DFT results

According to DFT (LDA), Hg incorporated on the Al sublattice in AlCu3Ni4 (space group Pmm2) (1 out of 4) has a density of states within about 0.4 eV of the Fermi level of 0.852 states/eV per atom.